Simulation summary

r²SCAN gives Y2PdAu [P4/mmm] a 450 nm reflectance of 28 %, a 550 nm reflectance of 36 %, a 633 nm reflectance of 58 % and a 650 nm reflectance of 63 %.